hydroxylated monoclinic HfO2(-111), with 2.3 terminal OH and 2.3 bridging OH per nm², surface Hf atom (bonded to 6 O, and to Cl of the adsorbate; 1.9 Å below the adsorbate-free surface's top heavy atom; one of 2 alike) beside reacted PCl3 (split into Cl2P (on Hf and O) and Cl (on Hf)), coverage 0.76 per nm² by r2SCAN+rVV10 (remark: other products may be lower) -> minimum Hf–O bond length 2.02 Å, Hf-O bond length (max) 2.25 Å, interatomic distance of the Hf-Cl bond (substrate to adsorbate) 2.82 Å